We ran r²SCAN+rVV10 on LaFe in R-3m and found that its width of the hyperbolic frequency range is 0.00 eV and its mean imaginary dielectric constant ε₂ due to interband transitions at wavelengths of 800 to 2500 nm is 43. When InZn2Pd5Y2 in P4/mbm, #127 is calculated with DFT-r2SCAN, the width of the hyperbolic frequency range is 0.00 eV and the mean imaginary dielectric constant ε₂ due to interband transitions at wavelengths of 800 to 2500 nm is 37. We ran DFT-r2SCAN on BiZr5As2 in I4/mcm, #140 and found that its width of the hyperbolic frequency range is 0.00 eV and its mean imaginary dielectric constant ε₂ due to interband transitions at wavelengths of 800 to 2500 nm is 40. We ran DFT-r2SCAN on Sr2RhAgN in P4/mmm and found that its width of the hyperbolic frequency range is 0.33 eV and its mean imaginary dielectric constant ε₂ due to interband transitions at wavelengths of 800 to 2500 nm is 9.1. When La6In5Sn in Immm is calculated with DFT-r2SCAN, the width of the hyperbolic frequency range is 0.00 eV and the mean imaginary dielectric constant ε₂ due to interband transitions at wavelengths of 800 to 2500 nm is 42. When MnFeZn6 in P4/mmm is calculated with DFT-r2SCAN, the width of the hyperbolic frequency range is 0.00 eV and the mean imaginary dielectric constant ε₂ due to interband transitions at wavelengths of 800 to 2500 nm is 19. We ran DFT-r2SCAN on Zn3PtRh2Y3 in P-62m, #189 and found that its width of the hyperbolic frequency range is 0.00 eV and its mean imaginary dielectric constant ε₂ due to interband transitions at wavelengths of 800 to 2500 nm is 44. We ran DFT-r2SCAN on Ta4NbMn in P4/mmm and found that its width of the hyperbolic frequency range is 0.00 eV and its mean imaginary dielectric constant ε₂ due to interband transitions at wavelengths of 800 to 2500 nm is 39. We ran DFT-r2SCAN on InPd5Mg2Si2 in P4/mbm, #127 and found that its width of the hyperbolic frequency range is 0.00 eV and its mean imaginary dielectric constant ε₂ due to interband transitions at wavelengths of 800 to 2500 nm is 41. When Y3P2Se in I4/mmm, #139 is calculated with DFT-r2SCAN, the width of the hyperbolic frequency range is 0.00 eV and the mean imaginary dielectric constant ε₂ due to interband transitions at wavelengths of 800 to 2500 nm is 1.1. When Cu8Mg3Sc in P3m1, #156 is calculated with DFT-r2SCAN, the width of the hyperbolic frequency range is 0.00 eV and the mean imaginary dielectric constant ε₂ due to interband transitions at wavelengths of 800 to 2500 nm is 49. When Ca2Au5Si2 in P4/mmm is calculated with DFT-r2SCAN, the width of the hyperbolic frequency range is 0.00 eV and the mean imaginary dielectric constant ε₂ due to interband transitions at wavelengths of 800 to 2500 nm is 32. When GaZr5 in P-62m, #189 is calculated with DFT-r2SCAN, the width of the hyperbolic frequency range is 0.00 eV and the mean imaginary dielectric constant ε₂ due to interband transitions at wavelengths of 800 to 2500 nm is 54. We ran DFT-r2SCAN on CeEuCo4Si4 in P4/mmm and found that its width of the hyperbolic frequency range is 0.00 eV and its mean imaginary dielectric constant ε₂ due to interband transitions at wavelengths of 800 to 2500 nm is 34. We ran DFT-r2SCAN on Al2Cu3Ca in Cmcm, #63 and found that its width of the hyperbolic frequency range is 0.00 eV and its mean imaginary dielectric constant ε₂ due to interband transitions at wavelengths of 800 to 2500 nm is 38. We ran r²SCAN+rVV10 on Bi5Pd2Sr4 in P2/m, #10 and found that its width of the hyperbolic frequency range is 0.00 eV and its mean imaginary dielectric constant ε₂ due to interband transitions at wavelengths of 800 to 2500 nm is 29.